Compound, Space group, Theory, Isochoric specific heat at 298 K [J/(g K)]
pyrochlore Ru2Cd2O7, -, r2SCAN meta-GGA, 0.403
SnScAuS3, "Cmcm, no. 63", r2SCAN meta-GGA, 0.304
ZnAg2SiS4, "Pc, no. 7", r2SCAN meta-GGA, 0.405
PbSbO2Cl, "Cmcm, no. 63", r2SCAN meta-GGA, 0.277
PdCoY2O6, "P21/c, no. 14", r2SCAN+U, 0.447
Ba2CuAs2O8, "C2/m, no. 12", r2SCAN meta-GGA, 0.403
Zn2(SO3)(SO4), P-1, r2SCAN meta-GGA, 0.613
In2SiS3, "P-1, no. 2", r2SCAN+rVV10, 0.378
MgS, R3m, r2SCAN meta-GGA, 0.774
CuMn2InSe4, I-42m, r2SCAN+rVV10, 0.314
AlAgSeS, "I212121, no. 24", r2SCAN meta-GGA, 0.366
Y4C3, "I-43d, no. 220", r2SCAN meta-GGA, 0.380